Calculated properties

TPSS gives CN3Nb2Ti2 (Cmmm) (-2.25% strain along [001], no Poisson relaxation) a density of electronic states g(E) within roughly 0.2 eV on either side of the Fermi level of 0.399 states/eV per atom, a strain energy per atom of 9.372 meV atom⁻¹ and a uniaxial tensile stress (negative in compression) of -11.86 GPa.

GFN1-xTB (tight binding) gives Ni3PtSi4 (Pm) (under biaxial strain of +1.2% in the (010) plane) (remark: doubtful: it relaxed to a cell whose proportions differ from the given one's by over 8%) a V/N of 14.6 Å³/atom.

DFT (LDA) gives CoSn (Pm-3m) a V/N of 14.4 Å³/atom.

DFT (r2SCAN) predicts that ordered Ga0.375Al0.625N (Pm) has a computed minimum direct band gap of 3.781 eV.

DFT (LDA) predicts that Ta4W3 (R3m) (remark: doubtful: it includes the strain energy of another functional's geometry) has a heat of formation of 0.33 eV per atom.

PBE+D3(BJ) predicts that RhTe2 (P-3m1) (fixed NiTe2 cell) has an avg. NN distance r_NN of 2.614 Å and a ⟨d⟩ from the Rh site to its 6 NNs of 2.614 Å.

rVV10 predicts that a sheet of C (+3% biaxial strain in its plane) has a strain energy per atom of 55.96 meV atom⁻¹ and a mean normal membrane stress (tension positive) of 10.59 N/m.

DFT-PBEsol gives ordered Ge1.5Si1.5N4 (C2) ((010) biaxial strain, ε_∥ = +2%, ε_⊥ = 0) (remark: doubtful) a direction-averaged hole mass m_h (harmonic mean) of 1.414 m0.

GW (G0W0 from LDA) gives Mg3PSb (P3m1) (at 2 GPa) (remark: doubtful: the k-points may have missed a band edge, or a crossing of bands) a computed bandgap of 1.11 eV.

DFT-PBEsol predicts that CCa4I4 (I4/mmm) (pressurized to 3 GPa) has a V/N of 26.4 Å³/atom.

DFT-PBE predicts that a two-dimensional structure of GaTe (in-plane uniaxial ε = +6%, ⊥ shortest lattice translation) has an effective mass of electrons of 0.11 m0.

DFT-PBE predicts that CoAgCu2 (P4/mmm) has a V/N of 13.2 Å³/atom.

DFT-PBEsol predicts that Co5RuTaTi (Pmm2) has a heat of formation of -0.26 eV per atom.

SevenNet-l3i5 (machine-learned potential) predicts that Sc3Ga2AlN6 (Cm) (-0.8% biaxial strain in the (100) plane) has a V/N of 12.4 Å³/atom.

SevenNet-l3i5 (machine-learned potential) predicts that MnO4Ti (Cmmm) has a polycrystalline shear modulus in the Voigt-Reuss-Hill approximation of 87.68 GPa and a Hill-averaged Young's modulus of 231.7 GPa.

DFT-PBE predicts that AgCu3O2 (Cmce) (under biaxial strain of +1% in the (001) plane) has an effective mass of electrons of 1.59 m0.

DFT (r2SCAN) predicts that a sheet of BiScSeTe2 (+4.8% uniaxial strain along a shortest lattice vector) has an ionization energy of 5.72 eV.

DFT-PBEsol gives CGe6Si5 (P3m1) (pressurized to 10 GPa) a density of electronic states g(E) within roughly 0.4 eV on either side of the Fermi level of 0.110 states/eV per atom.

DFT-PBE gives RbScCuN2 (P-4m2) (+3.6% shear strain between [100] and [001]) a density of electronic states g(E) within roughly 0.2 eV on either side of the Fermi level of 0.524 states/eV per atom, an electron spin polarization in an energy window around E_F of 22.72 %, a largest single-site spin moment (m_max) of 0.222 μB, a strain energy per atom of 0.145 meV atom⁻¹ and a shear stress σ_s of 0.067 GPa.

DFT (LDA) predicts that anatase-type O2Zr (I41/amd) (-0.5% uniaxial strain parallel to [001]) has a computed bandgap of 3.84 eV. When O2Zr (phase not stated) is measured, the band gap is 5.8 eV (gate oxide).

DFT (LDA) predicts that KLaZr2O6 (Pmm2) has a heat of formation of -3.60 eV per atom.

DFT-PBEsol predicts that LaO8ScTa2 (P2) (fixed YScTa2O8 cell) (remark: doubtful) has a direction-averaged hole mass m_h (harmonic mean) of 1.681 m0.

DFT (r2SCAN) gives monoclinic O3W (P21/c) (remark: doubtful) a direction-averaged hole mass m_h (harmonic mean) of 1.868 m0.

DFT-PBE predicts that S2Sn (Fd-3m) ((001) biaxial strain, ε_∥ = +1%, ε_⊥ = 0) (remark: doubtful) has a low-frequency dielectric constant of 14.2. Experimentally, unstrained S2Sn (P-3m1) has a static permittivity of 6.2 (along c, infrared reflectivity).

DFT-PBEsol predicts that TaNbCN (P3m1) has a unit-cell parameter a of 2.978 Å, a c of 5.700 Å, a density ρ of 11.38 g cm⁻³ and an avg. NN distance r_NN of 2.227 Å.

DFT (r2SCAN) gives Al2MgNi2O7 (C2/c) a largest single-site spin moment (m_max) of 1.890 μB.

MACE-MPA-0 (machine-learned potential) gives HgTe (F-43m) (+1.6% uniaxial strain along [110], other dimensions held) a lowest zone-center optical phonon frequency (negative if imaginary) of 91.38 1/cm.

PET-OMAD-S (machine-learned potential) predicts that In4AsP3 (Cc) has a bulk modulus K of 61 GPa.

DFT-PBE predicts that TiWO5 (I4mm) has a heat of formation of -2.40 eV per atom.

DFT-PBE predicts that zinc-blende InP (F-43m) (+2.4% biaxial strain in the (110) plane, other dimensions held) has a strain energy per atom of 11.93 meV atom⁻¹ and an average in-plane stress (σ_xx + σ_yy)/2 (tensile > 0) of 3.139 GPa.

DFT (r2SCAN) predicts that rutile NbO2 (P42/mnm) has a density ρ of 5.874 g cm⁻³, an avg. NN distance r_NN of 2.006 Å, a unit-cell parameter a of 4.943 Å, a c of 2.890 Å and a ⟨d⟩ from the Nb site to its 6 NNs of 2.052 Å. Experimentally, it has a density of 5.9 g/cm³ (rutile type) and a = 4.82, c = 2.98 Å (C4 (rutile type)).

DFT (r2SCAN) predicts that a two-dimensional structure of Se2Sn (in-plane uniaxial ε = -1.2%, ⊥ shortest lattice translation) has an ionization energy of 6.32 eV.